Compound & Space group & Method & Bulk elastic modulus [GPa] \\
\hline
tetragonal Ge2 In1 Pt7 & I4/mmm, No. 139 & DFT (r2SCAN) & 208 \\